Calculated properties

Within DFT (r2SCAN), NaZr₆C₃O₆ (space group P-31m) is found to have a volume of 14.5 Å³ per atom.
Within DFT (r2SCAN), Ni₃Ru₂Al₆ (space group P-3m1) is found to have a volume of 13.1 Å³ per atom.
Tl₃Ni₂F₇ (space group Cmmm) was studied in r²SCAN+U+rVV10, where its volume equals 14.9 Å³ per atom.
Within DFT (r2SCAN), Y₁₂Co₃₅GaB₂₄ (space group Cmmm) is found to have a volume of 10.8 Å³ per atom.
VAl4 (space group P21/m) was studied in DFT (r2SCAN), where its volume equals 14.8 Å³ per atom.
AgWO₃ (space group Pm-3m) was studied in r²SCANh, where its volume equals 11.7 Å³ per atom.
Within DFT (r2SCAN), VMo₆S₈ (space group P1) is found to have a volume of 18.0 Å³ per atom.
Within DFT (r2SCAN), Sc₄Nb₄F₂₇ (space group P-1) is found to have a volume of 14.2 Å³ per atom.
Within DFT (r2SCAN), ordered MgHf₀.₅Zr₂Ti₀.₅N₄ (space group I4/mmm) is found to have a volume of 11.3 Å³ per atom.
Within r²SCANh, TlCu₁₄In₇Ga₆O₂₈ (space group P-3) is found to have a volume of 12.5 Å³ per atom.
Within DFT (r2SCAN), ZnZrO₃ (space group R-3) is found to have a volume of 11.7 Å³ per atom.
ScO(OH) (space group R3m) (no spin) was studied in r²SCAN+rVV10, where its volume equals 10.4 Å³ per atom.